Calculated properties

Within G0W0@r²SCAN, CeMg2Si2-type BaPd₂As₂ is found to have a G0W0 electron lifetime at 2 eV of 11.1 fs, an electron inelastic mean free path λ at 2 eV in the G0W0 approximation of 7.2 nm, an electron inelastic mean free path λ at 5 eV in the G0W0 approximation of 1.71 nm, a G0W0 hole lifetime at 2 eV of 6.0 fs and a hole IMFP at 2 eV (G0W0) of 1.2 nm. Within r2SCAN meta-GGA, MgGa₂SnN₄ (I4̄2m, #121) is found to have a static dielectric constant of 10.1. HfTi₅N₅ (Cm, #8) was studied in r2SCAN meta-GGA, where its magnetic moment equals 0.00 μB/atom. Within r2SCAN meta-GGA, Y₂CuAl₃ (R3̄m, #166) is found to have a heat of formation of -0.51 eV atom⁻¹.